With DFT (r2SCAN), we obtain for tungsten fluoride (W2F5) in P4/mmm a mean density of states in a window of roughly ±0.4 eV centred on EF of 0.758 states/eV per atom.

With optB88-vdW, we obtain for tungsten molybdenum telluride (WMoTe4) in Pmn21 (+0.5% biaxial strain in the (001) plane) a mean density of states in a window of roughly ±0.4 eV centred on EF of 0.326 states/eV per atom.

With PW91, we obtain for intermetallic ZrMoMnOs in I-4m2 a mean density of states in a window of roughly ±0.4 eV centred on EF of 0.931 states/eV per atom and a maximum atom-resolved spin moment of 1.445 Bohr magnetons.

Calculations on intermetallic TaNbAl6 in C2/m (+3.6% biaxial strain in the (001) plane, other dimensions held) with DFT-PBEsol yield a mean density of states in a window of roughly ±0.4 eV centred on EF of 0.202 states/eV per atom, a strain-induced change in total energy of 37.85 meV/atom and an avg. in-plane stress (+ = tension) of 10.06 GPa.

With BLYP, we obtain for a two-dimensional crystal of indium fluoride (InF2) a mean density of states in a window of roughly ±0.4 eV centred on EF of 0.325 states/eV per atom.

Calculations on BiSb5Se6 in P3m1 (on the lattice of BiSb5Te6) with DFT (LDA) (remark: doubtful) yield a mean density of states in a window of roughly ±0.4 eV centred on EF of 0.151 states/eV per atom.

With DFT-PBE, we obtain for lithium palladium oxide (Li2PdO2) in C2/m a mean density of states in a window of roughly ±0.4 eV centred on EF of 0.522 states/eV per atom and a total energy with respect to the Immm-ordered phase of 222.8 meV/atom.

With DFT (r2SCAN), we obtain for VSn4S9Se in P3m1 a mean density of states in a window of roughly ±0.4 eV centred on EF of 0.160 states/eV per atom, a DOS spin polarization near EF of 80.61 % and a maximum atom-resolved spin moment of 1.373 Bohr magnetons.

Calculations on tricobalt tetraselenide in Fd-3m (on the lattice of Co3S4) with PW91 yield a mean density of states in a window of roughly ±0.4 eV centred on EF of 0.499 states/eV per atom.

With GFN1-xTB (tight binding), we obtain for Ge3Si3C in Cm (-1% uniaxial strain along [001]) a mean density of states in a window of roughly ±0.4 eV centred on EF of 0.092 states/eV per atom.

Calculations on Re2W2S4TeSe3 in Pm (at 1 GPa) with DFT-PBE yield a mean density of states in a window of roughly ±0.4 eV centred on EF of 0.387 states/eV per atom.

With vdW-DF-cx, we obtain for hafnium zirconium nitride (Hf5Zr2N7) in C2/m (at 6 GPa) a mean density of states in a window of roughly ±0.4 eV centred on EF of 0.290 states/eV per atom.

With WC, we obtain for nickel cadmium oxide (NiCdO4) in Imma (at 9 GPa) a mean density of states in a window of roughly ±0.4 eV centred on EF of 0.255 states/eV per atom.

Calculations on PbSiCSn in P3m1 with rev-vdW-DF2 yield a mean density of states in a window of roughly ±0.4 eV centred on EF of 0.366 states/eV per atom.

With DFT (r2SCAN), we obtain for intermetallic EuBi3 in P4/mmm (+1.5% biaxial strain in the (001) plane) a mean density of states in a window of roughly ±0.4 eV centred on EF of 0.863 states/eV per atom and a maximum atom-resolved spin moment of 6.894 Bohr magnetons.

With r2SCAN+rVV10, we obtain for niobium titanium oxide (NbTi3O8) in P2/m (remark: doubtful) a mean density of states in a window of roughly ±0.4 eV centred on EF of 0.309 states/eV per atom.

With GFN1-xTB (tight binding), we obtain for tantalum tungsten molybdenum selenide (TaWMo2Se8) in Pmm2 (+3.38% shear strain between [100] and [001]) a mean density of states in a window of roughly ±0.4 eV centred on EF of 0.304 states/eV per atom, a strain-induced change in total energy of 4.047 meV/atom and a shear stress component of 2.009 GPa.

With DFT (LDA), we obtain for CuNi4GaSe8 in F-43m a mean density of states in a window of roughly ±0.4 eV centred on EF of 0.583 states/eV per atom.

Calculations on tantalum niobium tungsten oxide (Ta2NbWO8) in C2/m (+1.2% biaxial strain in the (001) plane) with DFT-PBE yield a mean density of states in a window of roughly ±0.4 eV centred on EF of 0.477 states/eV per atom, a strain-induced change in total energy of 2.687 meV/atom and an avg. in-plane stress (+ = tension) of 3.201 GPa.

Calculations on Zr2Si4C5Ge in P3m1 with DFT-PBEsol yield a mean density of states in a window of roughly ±0.4 eV centred on EF of 0.136 states/eV per atom.

Calculations on HfTiTa2Si8 in Pm (-1.2% biaxial strain in the (001) plane) with DFT (r2SCAN) yield a mean density of states in a window of roughly ±0.4 eV centred on EF of 0.377 states/eV per atom, a strain-induced change in total energy of 4.697 meV/atom and an avg. in-plane stress (+ = tension) of -4.328 GPa.

Calculations on Nb4Zr2C3N3 in P3m1 (+2.4% biaxial strain in the (10-10) plane) with DFT (r2SCAN) yield a mean density of states in a window of roughly ±0.4 eV centred on EF of 0.298 states/eV per atom.

Calculations on copper cobalt tin selenide in Fmm2 (-3% uniaxial strain along [001]) with DFT (LDA) yield a mean density of states in a window of roughly ±0.4 eV centred on EF of 0.551 states/eV per atom and a maximum atom-resolved spin moment of 1.697 Bohr magnetons.

With DFT (r2SCAN), we obtain for intermetallic Zr10AlPb6Sn in P-31m (+2.25% uniaxial strain along [11-20], other dimensions held) a mean density of states in a window of roughly ±0.4 eV centred on EF of 0.584 states/eV per atom, a strain-induced change in total energy of 6.612 meV/atom and a σ (uniaxial, tension positive) of 4.060 GPa.

Calculations on Mg10GeBi in C2 (at 3 GPa) with DFT-PBEsol yield a mean density of states in a window of roughly ±0.4 eV centred on EF of 0.418 states/eV per atom.

With SCAN, we obtain for Cr2OSe in P-4m2 (spins ferromagnetic) a mean density of states in a window of roughly ±0.4 eV centred on EF of 0.263 states/eV per atom, a DOS spin polarization near EF of 17.35 % and a maximum atom-resolved spin moment of 2.878 Bohr magnetons.

With DFT (LDA), we obtain for AlTa3C2 MAX phase (+2% uniaxial strain along [0001]) a mean density of states in a window of roughly ±0.4 eV centred on EF of 0.191 states/eV per atom.

Calculations on AlIn2N2As in Pm (+0.8% biaxial strain in the (010) plane) with revPBE yield a mean density of states in a window of roughly ±0.4 eV centred on EF of 0.129 states/eV per atom.

Calculations on SnGe3HfSiP8 in Pm with DFT-PBE yield a mean density of states in a window of roughly ±0.4 eV centred on EF of 0.272 states/eV per atom.

Calculations on titanium vanadium oxide (TiVO4) in Pc (+2.25% biaxial strain in the (001) plane, other dimensions held) with DFT (LDA) yield a mean density of states in a window of roughly ±0.4 eV centred on EF of 0.355 states/eV per atom, a DOS spin polarization near EF of 75.93 % and a maximum atom-resolved spin moment of 0.903 Bohr magnetons.

With TPSS, we obtain for V5ZrCN5 in P3m1 (on the lattice of ZrNb5CN5) a mean density of states in a window of roughly ±0.4 eV centred on EF of 0.539 states/eV per atom.

With rSCAN, we obtain for tungsten molybdenum nitride (WMoN2) in P3m1 (+3% biaxial strain in the (0001) plane) a mean density of states in a window of roughly ±0.4 eV centred on EF of 0.390 states/eV per atom.